At the GGA-PBEsol level, Ba<sub>6</sub>Al<sub>3</sub>InO<sub>12</sub> (space group Amm2, orthorhombic) shows a ΔE<sub>f</sub> of -2.73 eV/atom. At the SevenNet-l3i5 (machine-learned potential) level, K<sub>3</sub>NaAg<sub>2</sub>SbBi (space group Pm, monoclinic) shows a transverse acoustic velocity v<sub>T</sub> in polycrystalline form of 1.272 km s⁻¹ and a Θ<sub>D</sub> (elastic) of 130.0 K. At the B3LYP+SOC level, a neutral Zn-on-Cd antisite defect (Zn<sub>Cd</sub>) (site 3 of 3) in Cd<sub>3</sub>Zn<sub>3</sub>S<sub>4</sub>Te<sub>2</sub> (space group Cm, monoclinic) (36-atom supercell) shows a calculated largest energy gap near the Fermi level of 1.402 eV and a calculated HOMO-LUMO energy gap ΔE<sub>HL</sub> of 1.402 eV. At the MS-PBEl level, a (100)-oriented CaMgSb surface (space group I4/mmm, tetragonal) (4.4 Å thick) shows an ionisation energy of 3.45 eV.